DFT results

Ra2MgSb2 (space group Ibam)
functional: RS-DDH
computed widest gap near the Fermi level: 1.236 eV
computed gap between filled and empty levels: 1.236 eV

H6NC2OCl (space group P21/m), Si substituting for N, 1 in 4
functional: rVV10
computed widest gap near the Fermi level: 1.926 eV
computed gap between filled and empty levels: 0.979 eV

chalcopyrite AgAlSe2, Co on the Al site (Co_Al), dopant: Co, 25%
functional: r2SCANh
remark: doubtful: the moment doesn't fit the electron count, so bands are partly filled on this k-mesh
computed widest gap near the Fermi level: 1.715 eV
computed gap between filled and empty levels: 0.000 eV
net spin moment of the cell: 2.5 μB
largest spin moment on one atom: 2.424 μB
experiment: undoped AgAlSe2 (chalcopyrite, I-42d): band gap 2.55 eV

MgZrIrAl (space group F-43m), Ga on the Al site (Ga_Al), dopant: Ga, 25%
functional: LDA
computed widest gap near the Fermi level: 0.871 eV
computed gap between filled and empty levels: 0.871 eV

K2HfPoO6 (space group Fm-3m)
functional: r2SCAN-L
computed widest gap near the Fermi level: 2.728 eV
computed gap between filled and empty levels: 0.705 eV

ZnC4H4O4 (space group C2)
functional: HSE06
computed widest gap near the Fermi level: 6.971 eV
computed gap between filled and empty levels: 6.971 eV

ordered AlP0.5Sb0.5 (space group I-42d)
functional: RS-DDH
computed widest gap near the Fermi level: 1.800 eV
computed gap between filled and empty levels: 1.800 eV

ZnSe (space group R3m)
functional: PBEsol
computed widest gap near the Fermi level: 1.268 eV
computed gap between filled and empty levels: 1.268 eV
experiment: ZnSe (F-43m): band gap 2.7 eV (bulk)

ordered SnS0.5Se0.5 (space group R3m), neutral Sn vacancy (V_Sn) (next to 3 S), 28 atoms/cell
functional: LDA
computed widest gap near the Fermi level: 0.507 eV
computed gap between filled and empty levels: 0.000 eV

ferroelectric LiNbO3 (space group R3c)
functional: r2SCAN
computed widest gap near the Fermi level: 4.005 eV
computed gap between filled and empty levels: 4.005 eV
experiment: optical gap 3.79 eV

MgZn5SSe5 (space group Pm), neutral Mg-on-Zn antisite (Mg_Zn) (site 4 of 5), 24 atoms/cell
functional: AM05
computed widest gap near the Fermi level: 1.549 eV
computed gap between filled and empty levels: 1.549 eV

α-Y2NCl3, O on the Cl site (O_Cl) (3-fold site), 1 out of 12
functional: r2SCAN
computed widest gap near the Fermi level: 2.779 eV
computed gap between filled and empty levels: 0.795 eV

Zn4S3Te (space group Cm), neutral Te vacancy (site 1 of 2), 32-atom cell
functional: HSE06
computed widest gap near the Fermi level: 1.951 eV
computed gap between filled and empty levels: 1.951 eV

Mg3CdZn3O7 (space group Cm), neutral O interstitial (O_i), 28 atoms/cell
functional: HSE06
computed widest gap near the Fermi level: 3.047 eV
computed gap between filled and empty levels: 3.047 eV

In2Si2O7 (space group C2/m), Na on the In site (Na_In), 1 out of 6
functional: r2SCAN
computed widest gap near the Fermi level: 3.436 eV
computed gap between filled and empty levels: 0.000 eV

BiRhF6 (space group R-3), Pt on the Rh site (Pt_Rh), 1 out of 4
functional: r2SCANh
computed widest gap near the Fermi level: 1.965 eV
computed gap between filled and empty levels: 1.965 eV
net spin moment of the cell: 1 μB
largest spin moment on one atom: 0.629 μB

RbTlC2O6 (space group R-3), neutral H at an interstitial site (H_i), 30 atoms/cell
functional: DD-PBE0
remark: doubtful
computed widest gap near the Fermi level: 2.403 eV

ScCuSnS3 (space group P2_1/m), Hg on the Cu site (Hg_Cu), 1 out of 6
functional: r2SCAN+SOC
computed widest gap near the Fermi level: 0.316 eV
computed gap between filled and empty levels: 0.000 eV

Ge13Si3 (space group R3m), Pb substituting for Ge (site 9 of 13), 1 in 39
functional: HSE06
computed widest gap near the Fermi level: 0.734 eV
computed gap between filled and empty levels: 0.734 eV

orthorhombic SnS (space group Pnma), Zr on the Sn site (Zr_Sn), 1 out of 16
functional: HSE06
computed widest gap near the Fermi level: 0.806 eV
computed gap between filled and empty levels: 0.000 eV
experiment: undoped SnS (orthorhombic, Pnma): band gap 1.1 eV (approximate)

GeGa2O4 (space group Ama2), Sn on the Ga site (Sn_Ga), 1 out of 12
functional: HSE06
computed widest gap near the Fermi level: 1.738 eV
computed gap between filled and empty levels: 1.738 eV
net spin moment of the cell: 1 μB
largest spin moment on one atom: 0.205 μB

wurtzite ZnS (space group P63mc), Zr substituting for Zn, 1 in 18
functional: revM11
remark: doubtful
computed widest gap near the Fermi level: 5.786 eV
computed gap between filled and empty levels: 5.786 eV
experiment: undoped ZnS (2H, P63mc): band gap 3.91 eV (2 K, gap at Gamma)

Y2WO6 (space group P4_2/mnm), Nb on the W site (Nb_W), 1 out of 4
functional: PBEsol
computed widest gap near the Fermi level: 2.770 eV
computed gap between filled and empty levels: 0.000 eV

KHBr2 (space group P6_3/mmc), neutral H interstitial (H_i), 32 atoms/cell
functional: HSE06
remark: doubtful: two programs disagree under PBEsol
computed widest gap near the Fermi level: 3.124 eV
computed gap between filled and empty levels: 2.023 eV
net spin moment of the cell: 1 μB
largest spin moment on one atom: 0.423 μB